Simulation summary

* Ba₃Si in Pnma: r2SCAN+rVV10 nearest neighbours (Ba–Si) 3.30 Å
* Ti10GeSb6 in P-31m: r²SCAN states at the Fermi level 0.69 per eV per atom